Simulation summary

Crystal & Space group & Theory & Formation energy from the elements [eV per atom] \\
\hline
monoclinic Ag2TeSe2S & P2_1/c & HSEsol & -0.1 \\